Simulation summary

| Crystal | Space group | Theory | Drude plasma energy ħΩ_p [eV] | √⟨v_F²⟩ [×10⁵ m/s] | Electrical resistivity times electron MFP [×10⁻¹⁶ Ω m²] | ω_p,min [eV] | ħω_p (max) [eV] | Product of resistivity and electron mean free path along the most favourable axis [×10⁻¹⁶ Ω m²] |
|---|---|---|---|---|---|---|---|---|
| ZrTi6Ge4 | R-3m, No. 166 | r2SCAN meta-GGA | 2.96 | 2.91 | 17.2 | 1.31 | 3.50 | 12.5 |
| Sc5Cu4Zn | P4/mmm | r2SCAN meta-GGA | 4.86 | 4.97 | 10.7 | 4.43 | 5.06 | 9.76 |
| Sr3In4Al2 | C2/m, No. 12 | r2SCAN meta-GGA | 2.57 | 4.74 | 37.3 | 1.93 | 3.28 | 23.2 |
| SrCoZn2Ga | P4/mmm, No. 123 | r2SCAN meta-GGA | 2.28 | 3.46 | 41.7 | 2.20 | 2.42 | 36.8 |
| SrMg2CrH8 | P-3m1, No. 164 | r2SCAN meta-GGA | 1.49 | 2.53 | 58.6 | 0.60 | 1.77 | 41.5 |
| Zr5Al3P | P63/mcm, No. 193 | r2SCAN meta-GGA | 2.59 | 2.75 | 22.0 | 2.03 | 3.45 | 12.8 |
| Ti3Ni5 | P4/mmm, No. 123 | r2SCAN meta-GGA | 3.85 | 3.59 | 12.4 | 2.24 | 4.44 | 9.31 |
| Ta3Te4Se2 | C2/m, No. 12 | r2SCAN+rVV10 | 2.28 | 3.82 | 39.3 | 1.19 | 3.40 | 18.9 |